Task: estimate the r2SCAN+rVV10 result for the Ru/o-Hf0.5Zr0.5O2/Ru stack in short circuit ((001)-oriented Pca2_1 film, (0001)-oriented metal) (8 cation planes thick, ordered alloy, hcp Ru strained to fit the film, abrupt single-domain model, polarization counted from cubic fluorite, polarized from bottom to top, with one O vacancy in the outermost layer at the bottom interface, one per 79 Å², neutral cell) (remark: not checked against measurements; the electrode is strained by up to 5.9%).
Answer: uncorrected vacancy formation energy referenced to O2 at 0 K 3.55 eV, Bader electron transfer ΔN (defect → bottom-electrode atoms) 0.81 and number of electrons donated by the defect to the top electrode's own atoms (Bader analysis) 0.06